Computed values

compound  space group  functional  remark  ΔE<sub>f</sub> [eV per atom]
tetragonal Zn<sub>3</sub>HfMg<sub>2</sub>  P4/mmm  HSE06 hybrid DFT  -  -0.11
RuIrGe2  Pmc21  SevenNet-l3i5 (machine-learned potential)  -  -0.31
monoclinic ordered Sb<sub>2</sub>Te<sub>0.5</sub>Se<sub>2.5</sub>  Cm  HSE06+D3(BJ)  -  -0.24
cubic AlIrBe<sub>4</sub>  F-43m  MS-B86bl  -  -0.60
Zr3Cu2NiGa3  P-62m  DFT (PBEsol)  -  -0.57
MgZn3S4  P-4m2  SevenNet-l3i5 (machine-learned potential)  -  -0.96
trigonal Ca<sub>2</sub>BaAs<sub>2</sub>  P-3m1  DFT (PBEsol)  -  -1.18
InScAl3N5  R3m  PET-MAD-S 1.6 (machine-learned potential)  -  -1.27
Ga3AlNAs3  Pm  optB88-vdW  doubtful: it includes the strain energy of another functional's geometry  -0.37
orthorhombic In<sub>5</sub>N<sub>2</sub>P<sub>2</sub>As  Imm2  DFT (PBEsol)  -  0.00
Zn4Te3O  P-43m  HSE06 hybrid DFT  -  -0.63
tetragonal TlBaLiSb<sub>2</sub>  I-4m2  MS2  doubtful: it includes the strain energy of another functional's geometry  -0.62
orthorhombic Na<sub>3</sub>AsS<sub>4</sub>  Pmn2<sub>1</sub>  PET-OMAD-S+D3(BJ) (machine-learned potential)  -  -0.77
orthorhombic IrCoHf<sub>2</sub>Zr<sub>2</sub>Si<sub>4</sub>  C222  DFT-LDA  doubtful: it includes the strain energy of another functional's geometry  -0.60
orthorhombic GaAl<sub>4</sub>P<sub>3</sub>Se<sub>3</sub>  Pmm2  rSCAN  -  -0.83
SrMgZn  P4/nmm  PET-OMAD-S (machine-learned potential)  -  -0.15
orthorhombic GaNaSSe  I2<sub>1</sub>2<sub>1</sub>2<sub>1</sub>  HSE06 hybrid DFT  -  -1.02
tetragonal RuAlAs  P4/nmm  DFT (PBEsol)  -  -0.37
MgCd3Pt4In4  P-43m  DFT (PBEsol)  -  -0.40
tetragonal La<sub>2</sub>EuO<sub>4</sub>I  P4/mmm  r2SCAN meta-GGA  -  -3.29
rhombohedral SnCdPb<sub>3</sub>Te<sub>5</sub>  R3m  optB86b-vdW  doubtful: it includes the strain energy of another functional's geometry  -0.35
trigonal Na<sub>6</sub>O<sub>2</sub>S  P-31m  DFT (PBEsol)  -  -1.12
tetragonal GaRu<sub>2</sub>YSi  I4mm  MACE-MPA-0 (machine-learned potential)  -  -0.69
TaNb3C2P2  P3m1  BEEF-vdW  doubtful: it includes the strain energy of another functional's geometry  -0.80
monoclinic ZrSiN<sub>2</sub>O  Cc  r2SCAN meta-GGA  -  -2.04
cubic La<sub>3</sub>CAs  Pm-3m  r2SCAN meta-GGA  -  -0.64
trigonal Zn<sub>2</sub>Pt<sub>2</sub>ZrSr  P-3m1  PET-OMAD-S (machine-learned potential)  -  -0.71
Sc2RuZn2  I4/mmm  r2SCAN+D3(BJ)  doubtful: it includes the strain energy of another functional's geometry  -0.48
cubic GaPtGe  F-43m  r2SCAN meta-GGA  -  -0.49
LaNi2PC  Cmcm  AM05  doubtful: it includes the strain energy of another functional's geometry  -0.47
orthorhombic Al<sub>4</sub>YMg  Immm  SG4  -  -0.27
trigonal Fe<sub>2</sub>SrF<sub>6</sub>  P-31m  r2SCAN meta-GGA  -  -2.90